Calculated properties

With r²SCAN, we obtain for cubic Pd₄MgAl₃ [Im3̄m] (remark: doubtful) an energy of mixing ΔE_mix (reference states: PdAl and PdMg, both in space group Pm3̄m) of -23.43 meV/atom.